DFT results

compound  symmetry  case  method  remark  result
InSbSe3  R3m, No. 160  at 4 GPa  DFT (PBEsol)  -  density of states within about 0.2 eV of the Fermi energy 0.389 states/eV per atom
TaHfSi  Amm2, No. 38  +3% uniaxial strain along [010]  DFT (PBEsol)  -  density of states within about 0.2 eV of the Fermi energy 0.726 states/eV per atom
NiBaS2  P4/nmm, No. 129  +2% uniaxial strain along [110]  DFT (PBEsol)  doubtful  density of states within about 0.2 eV of the Fermi energy 0.506 states/eV per atom
1T-MoTe2  P-3m1, No. 164  -  LAK  -  density of states within about 0.2 eV of the Fermi energy 0.327 states/eV per atom
Mo2WNi  Cmm2, No. 35  +1.6% uniaxial strain along [100]  DFT (PBEsol)  -  density of states within about 0.2 eV of the Fermi energy 0.794 states/eV per atom; Fermi-surface average of v_F 4.598 10⁵ m/s; strain energy E_s 2.008 meV/atom; axial stress under uniaxial loading (tensile positive) 2.959 GPa
CoIrCuTa  Pmmm, No. 47  -  vdW-DF  doubtful  density of states within about 0.2 eV of the Fermi energy 0.208 states/eV per atom
ZnTa3  Pmm2, No. 25  -  LDA (VWN)  -  density of states within about 0.2 eV of the Fermi energy 0.909 states/eV per atom; Fermi-surface average of v_F 2.999 10⁵ m/s
PdPtGeSi  Pmc2_1, No. 26  -  DFT (PBE)  -  density of states within about 0.2 eV of the Fermi energy 0.256 states/eV per atom
AlCuIr  C2/m, No. 12  at 2 GPa  DFT (PBE)  -  density of states within about 0.2 eV of the Fermi energy 0.526 states/eV per atom
Ru3Mo  Imm2, No. 44  +0.75% uniaxial strain along [001]  LAK  -  density of states within about 0.2 eV of the Fermi energy 0.810 states/eV per atom; Fermi-surface average of v_F 5.123 10⁵ m/s
Zr5CN4  C2/m  -  DFT (PBE)  -  density of states within about 0.2 eV of the Fermi energy 0.304 states/eV per atom
SnCd3Te4  P4/mmm, No. 123  on the lattice of Pb3SnTe4  revPBE  doubtful  density of states within about 0.2 eV of the Fermi energy 0.288 states/eV per atom
CrB-type HfAl  Cmcm  -  DFT (PBE)  -  density of states within about 0.2 eV of the Fermi energy 0.565 states/eV per atom; Fermi-surface average of v_F 4.818 10⁵ m/s
TlInSe2  I4/mcm, No. 140  -0.75% biaxial strain in the (001) plane  DFT-LDA  -  density of states within about 0.2 eV of the Fermi energy 0.307 states/eV per atom; strain energy E_s 0.442 meV/atom; avg. in-plane stress (+ = tension) -0.286 GPa
SnCd7  P4/mmm, No. 123  +1.5% shear strain between [001] and [100]  DFT (PBEsol)  -  density of states within about 0.2 eV of the Fermi energy 0.362 states/eV per atom; shear stress component -0.151 GPa
Ti6NiZn  Pm-3  -  DFT (PBE)  -  density of states within about 0.2 eV of the Fermi energy 1.353 states/eV per atom
ordered Hf0.5Ti0.5IrSi2  Pm, No. 6  -3% uniaxial strain along [010]  rVV10  -  density of states within about 0.2 eV of the Fermi energy 0.566 states/eV per atom; strain energy E_s 5.132 meV/atom; axial stress under uniaxial loading (tensile positive) -3.479 GPa
VZrSb2Cl2  -  2D form  AM05  -  density of states within about 0.2 eV of the Fermi energy 0.579 states/eV per atom
ZrWS3Se  P3m1, No. 156  +1.2% biaxial strain in the (0001) plane  GFN1-xTB (tight binding)  doubtful: it relaxed to a cell whose proportions differ from the given one's by over 8%  density of states within about 0.2 eV of the Fermi energy 0.206 states/eV per atom; strain energy E_s 3.331 meV/atom; avg. in-plane stress (+ = tension) 2.187 GPa
MoReO6  -  2D form  MS2  doubtful  density of states within about 0.2 eV of the Fermi energy 0.179 states/eV per atom
cubic NbBaO3  -  +1.5% shear strain between [110] and [001]  DFT (PBE)  -  density of states within about 0.2 eV of the Fermi energy 0.262 states/eV per atom; strain energy E_s 0.796 meV/atom; shear stress component 1.211 GPa
NiPdPtFe  Pmmm, No. 47  -  LDA (VWN)  -  density of states within about 0.2 eV of the Fermi energy 0.938 states/eV per atom; Fermi-surface average of v_F 2.820 10⁵ m/s; degree of spin polarisation around E_F -57.99 %; max. atomic spin moment m_s 3.143 μB
NbSnS4  Cmmm  -  SCAN  -  density of states within about 0.2 eV of the Fermi energy 0.292 states/eV per atom
InSbTe3  C2/m, No. 12  on the lattice of BiSbTe3  r2SCAN+D3(BJ)-ATM  -  density of states within about 0.2 eV of the Fermi energy 0.474 states/eV per atom